First-principles data

When the asymmetric 46.4° grain boundary (12 -11 5)/(16 -3 -5) (Σ29) in fcc Ir is calculated with PBEsol (remark: not checked against measurements), the EGB is 2.07 J/m^2. We ran RPBE ΔSCF on r2SCAN+rVV10 geometries on a surface Ti atom (bonded to 5 N, and to N of the adsorbate; level with the adsorbate-free surface's top heavy atom; one of 2 alike) beside the adsorbed product of the step SiMe2(NMe2)2 → SiMe2(NMe2)* + NMe2* on bare TiN(100) (coverage 0.86 per nm²) (remark: its lab check passed, but had no case like this; the product may have lower forms) and found that its titanium 2p3/2 core-electron binding energy shift (ΔCEBE) from the same level in the substrate is 0.21 eV. When interstitial H in the subsurface of Si-terminated CoSi2(111) (adsorbate density 10.1 H nm⁻² (5/cell), lowest-energy position of the weakest-bound atom for depths from 2.58 to 5.16 Å, remaining adsorbates on the surface) is calculated with BEEF-vdW on rescaled rev-vdW-DF2 geometries (remark: the same calculation in rev-vdW-DF2 missed its lab check on pure metals; the thin clean slab is slightly more stable with its upper planes slid), the energy with respect to surface-adsorbed H is 1.33 eV. We ran rev-vdW-DF2 on an adatom of Ti on free-standing monolayer 1T-SnSe2 (remark: a shallow level, mostly set by the cell's size; depends on the cell's size; the same atoms are lower as another defect; such values missed their lab check) and found that its (+/0) donor level above the valence band is 0.31 eV, its (+/0) donor level below the conduction band is 0.40 eV and its (+1/0) transition level referenced to vacuum is -5.86 eV. When a single water molecule introduced into a-InGaZnO4 (remaining whole or reacting to form two -OH groups) (at a site beside a void where it rests at charge 0 as two hydroxyls, with O bonded to Zn at 2.03 Å, Zn at 2.20 Å, In at 2.29 Å, and O bonded to In at 2.18 Å, In at 2.19 Å, Fermi level at the conduction band minimum, against water vapour) is calculated with HISS (remark: a learned potential made the glass; not checked against measurements, and a related check on crystals missed; without dispersion; one site in one model), the E_form, charge state 0 is -1.31 eV. We ran LC-ωPBE-D3(BJ)/SMD//B3LYP-D4 on the aqueous cleavage of the Ga-N bond of Ga(OH)2(H2O)-NHGa(OH)2(H2O) (a cluster model of GaN) by HF2⁻ with NH4⁺ (3 further explicit waters, etchant at 1 mol/L, its parts already together, a path on which the metal first binds the new group) (remark: this method missed its lab check; includes the metal's uptake of water; the metal may hold too few waters; forms with a further bridge, which can be much lower, were left out) and found that its reactant-complex free energy at 25 °C, referenced to the free reactants is -10.7 kJ mol⁻¹, its ΔG_TS1 relative to the sum of the isolated reactants (Ga–F bond making, T = 25 °C) is 11.5 kJ mol⁻¹, its ΔG(INT1) at 25 °C relative to separated reactants (scissile bond intact, incoming non-water ligand coordinated to the metal) is -22.0 kJ mol⁻¹, its Gibbs free energy change ΔG on going from the separated reactants to the second TS (Ga–F bond formation) at 25 °C is 4.0 kJ mol⁻¹, its free energy of intermediate 2, with the bond unbroken and a new non-aqua ligand on the metal centre, relative to the isolated reactants at 25 °C is -31.9 kJ mol⁻¹ and its free energy at 25 °C of the third activated complex (cleavage of the Ga-N bond) with the separated reactants taken as zero is 21.2 kJ mol⁻¹. When Cl substituting Si at the Σ3 (111)[1-10] symmetric tilt GB in Fm3̄m fluorite NiSi2 (replacing Si at the most compressed boundary site, coverage of one solute atom per 0.88 nm²) is calculated with r2SCAN (remark: not checked against measurements; the solute relaxes over 1 Å off that site), the solute segregation energy, referenced to a substitutional site in bulk NiSi2 (negative values favour segregation) is -0.22 eV. When the reaction Ti(CH3)* → Ti* + CH3* on Si-terminated C54-TiSi2(111) is calculated with RPBE//rev-vdW-DF2, the forward activation barrier from the adsorbed reactant is 0.39 eV. When a surface Cu atom (bonded to 9 Cu, and to Cl of the adsorbate; 0.1 Å above the adsorbate-free surface's top heavy atom; one of 4 alike) beside reacted Si2Cl6 (split into Cl5Si2 (on Cu) and Cl (on Cu)) on bare Cu(111) (coverage 1.14 per nm²) is calculated with PBEsol ΔSCF on r2SCAN+rVV10 geometries (remark: its lab check passed, but had no case like this; other products may be lower), the Cu 2p3/2 XPS peak position on a Fermi-referenced binding-energy scale calibrated with one measured line is 932.59 eV and the copper 2p3/2 core-electron binding energy shift (ΔCEBE) from the same level in the substrate is -0.22 eV. We ran ωB97M-V//r2SCAN+rVV10 on AlCl3 adsorbed on hydroxylated m-ZrO2(001), 7.5 bridging OH nm⁻² (adsorbed as the whole molecule, 0.93 per square nanometre) (remark: not checked against measurements; counts from the monomer, though the vapour can be largely dimers) and found that its adsorption energy (negative if bound) is -2.92 eV. When a Cr(Si) center in Si (charge 0, spin 1, about Td symmetry, nucleus: Si with 3 Si at 2.35 Å and 1 Cr at 2.44 Å, 2.44 Å from the atom with the most spin, mean of 4 alike) is calculated with PBEsol on HSE06 geometries (remark: may be spin-contaminated), the Voronoi spin population of the atom is -0.086 electrons. We ran transition-state theory on optB88-vdW//r2SCAN+rVV10 on H2O adsorbed on a full inhibitor layer of trimethoxy(propyl)silane (bound by Si(nPr)(OMe)3 + H* → SiC5H13O2* + CH4O; 1.6 per nm²) on amorphous Ta2O5 film surface with an areal OH density of 4.7/nm² (1.27 nm² supercell, gas pressure 10 Pa) (remark: r2SCAN+rVV10 missed its lab check on layers' densities and losses; one patch of a glass that a learned potential made; the slab has a lower form) and found that its log10 of the equilibrium fractional coverage of the molecular (non-dissociated) precursor state at 250 °C, ignoring its reactions is -6.5. When an O atom (bonded to 2 In and 1 Zn at 1.98 to 2.16 Å) in amorphous In-Zn oxide (In:Zn = 1:1) (defect-free, quenched sample 2) is calculated with r2SCAN with semicore states (remark: such values missed their lab check; a learned potential made the glass), the ¹⁷O quadrupole coupling constant (C_Q) is 3.81 MHz. We ran RPBE//rev-vdW-DF2 on N2H4(ads) → NH2NH(ads) + H(ads) on Ru(0001) at a PhEt precoverage of 1.3 nm⁻² (1.59 nm² cell, PhEt: ethylbenzene) and found that its forward activation barrier from the adsorbed reactant is 1.07 eV and its transition-state energy relative to the separately adsorbed products is 1.73 eV. When HF on a clean germanium (100) surface, p(2×2) reconstruction with asymmetric (buckled) dimers (adsorbed as the whole molecule, 0.78 per square nanometre) is calculated with r2SCAN+rVV10, the Q_Bader(adsorbate), net is -0.05 e and the ΔE_vac on adsorption is 0.07 eV. We ran r2SCAN+rVV10 on an MFM capacitor at V = 0 (film: Pca21 Hf0.5Zr0.5O2 (001), both electrodes: Mo (110)) (8 cation planes thick, ordered alloy, bcc Mo strained to fit the film, abrupt single-domain model, polarization counted from cubic fluorite, with 1/2 O removed and 1/2 N added for each outermost cation at its top interface, polarized toward the top interface, planes counted from the interface that the polarization points away from) (remark: not checked against measurements) and found that its average cation Bader charge in cation layer 1 is 2.44 e, its average cation Bader charge in cation layer 2 is 2.67 e, its average cation Bader charge in cation layer 3 is 2.67 e, its average cation Bader charge in cation layer 4 is 2.67 e, its average cation Bader charge in cation layer 5 is 2.67 e and its average cation Bader charge in cation layer 6 is 2.67 e. When the gas-phase dissociative electron attachment e⁻ + V(O)H3 → V(O)H2⁻ + H is calculated with PBE0-D3(BJ)//ωB97X-D3(BJ) (remark: not checked against measurements), the Eth (thermochemical, 0 K) is -0.05 eV. We ran PBE0-D3(BJ) on the gas-phase reaction SiMe3Et → SiHMe3 + C2H4 (remark: not checked against measurements) and found that its ΔH_rxn at 298 K is 142.0 kJ mol⁻¹ and its ΔS_rxn at 298 K and 1 bar is 145 J/(mol K). When the reaction SiH2OC(CH3)(CHC(CH3)(O))* → acac* + SiH2* on Ni/Si-terminated NiSi(111) (acac: acetylacetonate) is calculated with r2SCAN+rVV10//rev-vdW-DF2 (remark: not checked against measurements), the ΔE of reaction with adsorbates at infinite separation is -0.06 eV. When an ordered monolayer of the alcohol C12H26O (R-OH → RO* + H*, R = dodecyl, H* on a surface anion) on clean alpha-Al2O3 (0001) (packing density 2.56 molecules/nm², 1 per supercell) is calculated with optB88-vdW on rev-vdW-DF2 geometries (remark: not checked against measurements), the ΔE_rxn per molecule (vs uncoated surface + gas, negative if favourable) is -3.04 eV. We ran HSE06 on Fe on Si's site in α-quartz SiO2 in P3221 (net spin 4 μB at charge 0 and 5 μB at charge -1, in a metastable form at charge -1) and found that its (0/−) acceptor level above the valence band is 2.33 eV and its (0/−) acceptor level below the conduction band is 5.49 eV. When a free-standing 0.63 nm thick (110) film of RhAl in Pm-3m (3 atomic layers, with 8 Cl atoms/nm² adsorbed in an ordered layer on the top face) is calculated with r2SCAN, the Fermi-level DOS normalized per conductor atom is 0.342 states/(eV atom). When Sr2TiO4 in the Ruddlesden-Popper structure with 1 substitutional Sn on the Ti sublattice per 4-formula-unit cell (SG P4/m, stress = 0, ideal RP axes a ≤ b) is calculated with PBEsol on r2SCAN+rVV10 geometries (remark: not checked against measurements), the average BEC of Sr along a is 2.38 e, the mean Born effective charge Z*bb of Sr is 2.38 e, the average Born effective charge of Sr along the c axis is 2.71 e, the average BEC of Sn along a is 4.94 e, the mean Born effective charge Z*bb of Sn is 4.94 e and the average Born effective charge of Sn along the c axis is 3.90 e. We ran HSE06 on a nearest-neighbor V(Ga)–H(i) pair in β-Ga2O3 in C2/m (charge -1, spin 1/2, on the Ga site with 4 O at a mean 1.84 Å, about Cs symmetry, nucleus: Ga with 4 O at 1.82 to 1.86 Å, 4.27 Å from the atom with the most spin) (remark: the isotropic part lacks core polarization) and found that its ⁶⁹Ga isotropic hyperfine coupling is -4.06 MHz and its anisotropic part (A∥ − a_iso)/2 of the ⁶⁹Ga hyperfine interaction is 0.39 MHz.